Calculated properties

formula & symmetry & case & theory & remark & result \\
\hline
NbPd2 & Immm & Zr substituting for Nb, 1 in 9 & HSE06 hybrid DFT & - & density of states within about 0.4 eV of the Fermi level 0.487 states/eV per atom \\
Zr$_5$Te$_6$ & P$\bar{3}$m1 & Fe-on-Zr substitution (Fe$_{Zr}$) (site 1 of 4), site fraction 1/15 & r2SCAN meta-GGA & - & density of states within about 0.4 eV of the Fermi level 0.602 states/eV per atom; spin polarisation near the Fermi level 2.39 %; net spin moment of the cell 2.58 μB; largest spin moment on one atom 2.924 μB \\
GeCu$_2$O$_4$ & C2/c & Au-on-Cu substitution (Au$_{Cu}$), site fraction 1/8 & SCAN+rVV10 & doubtful: the moment doesn't fit the electron count, so bands are partly filled on this k-mesh & net spin moment of the cell 0.906 μB; largest spin moment on one atom 0.668 μB \\
VAl$_4$O$_7$ & Cmcm & Ta-on-vanadium substitution (Ta$_{V}$), site fraction 1/4 & r2SCAN meta-GGA & doubtful & substitution energy 3.00 eV \\